Calculated properties

Task: estimate the PBE0-D3(BJ)/SMD//B3LYP-D4 with no outer waters result for the aqueous conversion of [InF3(H2O)4] (pentagonal bipyramidal, singlet) to [InF3(H2O)3] (octahedral, singlet) (balanced by liquid water) (remark: not checked against measurements).
Answer: ΔG⦵ at 25 °C -25.1 kJ/mol

Task: estimate the PBE0-D3(BJ)/SMD//B3LYP-D4 with no outer waters result for the aqueous conversion of [Ru(OH)5(H2O)]⁻ (octahedral, triplet) to [Ru(OH)5]⁻ (trigonal bipyramidal, singlet) (liquid water as the balancing species) (remark: not checked against measurements).
Answer: ΔG⦵ at 25 °C 17.1 kJ/mol

Task: estimate the LC-ωPBE-D3(BJ)/SMD//B3LYP-D4 with no outer waters result for the aqueous conversion of [MoO2(C3H4O3)(OH)(H2O)]⁻ (distorted octahedral, singlet, ligand bound by 1 alcohol O and 1 carboxyl O) to [MoO2(C3H5O3)(OH)2]⁻ (octahedral, singlet, ligand bound by 1 alcohol OH and 1 carboxyl O, protonated at coordinated alcohol O) (balanced by liquid water; ligand, in any protonation state: L-lactate) (remark: not checked against measurements).
Answer: ΔG⦵ at 25 °C 27.9 kJ/mol

Q: What does PBE0-D3(BJ)/SMD//B3LYP-D4 with no outer waters give for the aqueous conversion of [MoO2(H2PO4)2(OH)(H2O)]⁻ (distorted octahedral, singlet, ligand bound by 2 phosphoryl O, protonated at phosphoryl O ×4) to [MoO2(HPO4)(H2PO4)(H2O)]⁻ (octahedral, singlet, ligand bound by 3 phosphoryl O, protonated at phosphoryl O ×3) (balanced by liquid water; ligand, in any protonation state: phosphate) (remark: not checked against measurements)?
A: The ΔG⦵ at 25 °C is -6.0 kJ/mol.

Q: What does LC-ωPBE-D3(BJ)/SMD//B3LYP-D4 with no outer waters give for the aqueous conversion of [Y(H3SiO4)(H2O)7]²⁺ (dodecahedral, singlet, ligand bound by 1 O, protonated at O ×3) to [Y(H3SiO4)(H2O)6]²⁺ (capped trigonal prismatic, singlet, ligand bound by 1 O, protonated at O ×3) (balanced by liquid water; ligand, in any protonation state: silicate) (remark: not checked against measurements)?
A: The ΔG⦵ at 25 °C is 1.4 kJ/mol.

Task: estimate the r2SCAN-D4/SMD//B3LYP-D4 with no outer waters result for the aqueous conversion of [Mg(NH2OH)(OH)(H2O)4]⁺ (octahedral, singlet, ligand bound by 1 amine N, protonated at O on N) to [Mg(NH2OH)(OH)(H2O)3]⁺ (trigonal bipyramidal, singlet, ligand bound by 1 O on N, protonated at amine N) (balanced by liquid water; ligand, in any protonation state: hydroxylamine) (remark: not checked against measurements).
Answer: ΔG⦵ at 25 °C 20.0 kJ/mol

Q: What does PBE0-D3(BJ)/SMD//B3LYP-D4 with no outer waters give for the aqueous conversion of [Fe(C2H4NO2)(H2O)4]⁺ (octahedral, quintet, ligand bound by 1 amine N and 1 carboxyl O) to [Fe(C2H4NO2)(H2O)3]⁺ (trigonal bipyramidal, quintet, ligand bound by 1 amine N and 1 carboxyl O) (balanced by liquid water; ligand, in any protonation state: glycinate) (remark: not checked against measurements)?
A: The ΔG⦵ at 25 °C is 9.7 kJ/mol.

Q: What does LC-ωPBE-D3(BJ)/SMD//B3LYP-D4 with no outer waters give for the aqueous conversion of [Fe(C4H4O5)(H2O)4]⁺ (octahedral, sextet, ligand bound by 1 alcohol O and 1 carboxyl O, protonated at carboxyl O) to [Fe(C4H5O5)(OH)(H2O)3]⁺ (octahedral, sextet, ligand bound by 1 alcohol OH and 1 carboxyl O, protonated at carboxyl O and coordinated alcohol O) (balanced by liquid water; ligand, in any protonation state: L-malate) (remark: not checked against measurements)?
A: The ΔG⦵ at 25 °C is 14.3 kJ/mol.

Task: estimate the ωB97M-V/SMD//B3LYP-D4 with 12 explicit outer waters and a learned potential's vibrations result for the aqueous conversion of [Ni(C6H15NO3)(H2O)2]²⁺ (octahedral, triplet, ligand bound by 3 alcohol OH and 1 amine N, protonated at coordinated alcohol O ×3) to [Ni(C6H15NO3)(H2O)4]²⁺ (octahedral, triplet, ligand bound by 1 alcohol OH and 1 amine N, protonated at alcohol O ×2 and coordinated alcohol O) (balanced by liquid water; ligand, in any protonation state: triethanolamine) (remark: not checked against measurements; unsure by about 10 kJ/mol).
Answer: ΔG⦵ at 25 °C 43.0 kJ/mol

Task: estimate the ωB97M-V/SMD//B3LYP-D4 with no outer waters result for the aqueous conversion of [Cu(C2H2O2S)(H2O)3] (square pyramidal, doublet, ligand bound by 1 carboxyl O and 1 thiol S) to [Cu(C2H2O2S)(H2O)2] (square planar, doublet, ligand bound by 1 carboxyl O and 1 thiol S) (balanced by liquid water; ligand, in any protonation state: thioglycolate) (remark: not checked against measurements).
Answer: ΔG⦵ at 25 °C -0.5 kJ/mol

Task: estimate the ωB97M-V/SMD//B3LYP-D4 with 12 explicit outer waters and a learned potential's vibrations result for the aqueous conversion of [Hf(C3H2O4)2(H2O)3] (capped trigonal prismatic, singlet, ligand bound by 4 carboxyl O) to [Hf(C3H2O4)(C3H3O4)(OH)(H2O)2] (pentagonal bipyramidal, singlet, ligand bound by 4 carboxyl O, protonated at carboxyl O) (balanced by liquid water; ligand, in any protonation state: malonate) (remark: not checked against measurements; unsure by about 10 kJ/mol).
Answer: ΔG⦵ at 25 °C 47.0 kJ/mol

Q: What does PBE0-D3(BJ)/SMD//B3LYP-D4 with no outer waters give for the aqueous conversion of [Zr(C2O4)(OH)3(H2O)]⁻ (distorted octahedral, singlet, ligand bound by 2 carboxyl O) to [Zr(C2O4)(OH)3(H2O)2]⁻ (pentagonal bipyramidal, singlet, ligand bound by 2 carboxyl O) (balanced by liquid water; ligand, in any protonation state: oxalate) (remark: not checked against measurements)?
A: The ΔG⦵ at 25 °C is 29.9 kJ/mol.

Q: What does LC-ωPBE-D3(BJ)/SMD//B3LYP-D4 with no outer waters give for the aqueous conversion of [Y(NO3)(H2O)7]²⁺ (capped square antiprismatic, singlet, ligand bound by 2 O) to [Y(NO3)(H2O)6]²⁺ (square antiprismatic, singlet, ligand bound by 2 O) (balanced by liquid water; ligand, in any protonation state: nitrate) (remark: not checked against measurements)?
A: The ΔG⦵ at 25 °C is -7.4 kJ/mol.

Q: What does LC-ωPBE-D3(BJ)/SMD//B3LYP-D4 with no outer waters give for the aqueous conversion of [Zr(C2H3O2)2(OH)2(H2O)] (distorted pentagonal bipyramidal, singlet, ligand bound by 4 carboxyl O) to [Zr(C2H3O2)2(OH)2(H2O)2] (octahedral, singlet, ligand bound by 2 carboxyl O) (balanced by liquid water; ligand, in any protonation state: acetate) (remark: not checked against measurements)?
A: The ΔG⦵ at 25 °C is 9.4 kJ/mol.

Q: What does PBE0-D3(BJ)/SMD//B3LYP-D4 with no outer waters give for the aqueous conversion of [Cu(S2O3)(H2O)3] (square pyramidal, doublet, ligand bound by 1 S and 1 sulfuryl O) to [Cu(S2O3)(H2O)5] (octahedral, doublet, ligand bound by 1 S) (balanced by liquid water; ligand, in any protonation state: thiosulfate) (remark: not checked against measurements)?
A: The ΔG⦵ at 25 °C is 19.9 kJ/mol.

Q: What does ωB97M-V/SMD//B3LYP-D4 with no outer waters give for the aqueous conversion of [Cu(C4H13N3)(H2O)2]²⁺ (square pyramidal, doublet, ligand bound by 3 amine N) to [Cu(C4H13N3)(H2O)]²⁺ (square planar, doublet, ligand bound by 3 amine N) (balanced by liquid water; ligand, in any protonation state: diethylenetriamine) (remark: not checked against measurements)?
A: The ΔG⦵ at 25 °C is 10.5 kJ/mol.

Q: What does LC-ωPBE-D3(BJ)/SMD//B3LYP-D4 with no outer waters give for the aqueous conversion of [TiOCl(H2O)4]⁺ (distorted octahedral, singlet) to [TiOCl(H2O)3]⁺ (trigonal bipyramidal, singlet) (liquid water as the balancing species) (remark: not checked against measurements)?
A: The ΔG⦵ at 25 °C is 12.8 kJ/mol.

Q: What does ωB97M-V/SMD//B3LYP-D4 with 12 explicit outer waters and a learned potential's vibrations give for the aqueous conversion of [Cu(C3H10N2)(H2O)]⁺ (trigonal planar, singlet, ligand bound by 2 amine N) to [Cu(C3H10N2)(H2O)2]⁺ (tetrahedral, singlet, ligand bound by 2 amine N) (balanced by liquid water; ligand, in any protonation state: 1,3-diaminopropane) (remark: not checked against measurements; unsure by about 10 kJ/mol)?
A: The ΔG⦵ at 25 °C is 9.0 kJ/mol.

Q: What does ωB97M-V/SMD//B3LYP-D4 with no outer waters give for the aqueous conversion of [MoF3(OH)(H2O)2] (distorted octahedral, triplet) to [MoF3(OH)(H2O)] (trigonal bipyramidal, triplet) (liquid water as the balancing species) (remark: not checked against measurements)?
A: The ΔG⦵ at 25 °C is 25.4 kJ/mol.

Task: estimate the LC-ωPBE-D3(BJ)/SMD//B3LYP-D4 with no outer waters result for the aqueous conversion of [In(C9H6NO)(H2O)4]²⁺ (octahedral, singlet, ligand bound by 1 phenolic O and 1 ring N) to [In(C9H6NO)(H2O)5]²⁺ (pentagonal bipyramidal, singlet, ligand bound by 1 phenolic O and 1 ring N) (balanced by liquid water; ligand, in any protonation state: 8-hydroxyquinolinate) (remark: not checked against measurements; a structure keeps a stray imaginary mode).
Answer: ΔG⦵ at 25 °C 23.9 kJ/mol

Task: estimate the r2SCAN-D4/SMD//B3LYP-D4 with no outer waters result for the aqueous conversion of [Zr(H3SiO4)(OH)3(H2O)2] (distorted octahedral, singlet, ligand bound by 1 O, protonated at O ×3) to [Zr(H3SiO4)(OH)3(H2O)] (trigonal bipyramidal, singlet, ligand bound by 1 O, protonated at O ×3) (balanced by liquid water; ligand, in any protonation state: silicate) (remark: not checked against measurements).
Answer: ΔG⦵ at 25 °C 11.8 kJ/mol

Q: What does r2SCAN-D4/SMD//B3LYP-D4 with no outer waters give for the aqueous conversion of C4H7NO4 (singlet, closed by a hydrogen bond from an acidic OH to another of its oxygens, protonated at amine N and carboxyl O) to C4H7NO4 (singlet, protonated at amine N and carboxyl O) (ligand, in any protonation state: L-aspartate) (remark: not checked against measurements)?
A: The ΔG⦵ at 25 °C is 11.6 kJ/mol.

Q: What does ωB97M-V/SMD//B3LYP-D4 with no outer waters give for the aqueous conversion of [YCl(H2O)7]²⁺ (dodecahedral, singlet) to [YCl(H2O)6]²⁺ (capped octahedral, singlet) (liquid water as the balancing species) (remark: not checked against measurements)?
A: The ΔG⦵ at 25 °C is 10.4 kJ/mol.

Task: estimate the r2SCAN-D4/SMD//B3LYP-D4 with no outer waters result for the reaction [InF(OH)(H2O)4]⁺ (octahedral, singlet) → [InF(OH)(H2O)3]⁺ (trigonal bipyramidal, singlet) in water (liquid water as the balancing species) (remark: not checked against measurements).
Answer: ΔG⦵ at 25 °C 18.4 kJ/mol